Computed values

BiSbTe3 (P2/m), O interstitial, atomically ordered alloy / DD-RSH-CAM / nearest-neighbour O–Te distance, charge state 0 1.92 Å / nearest-neighbour O–Sb distance, charge state -2 2.03 Å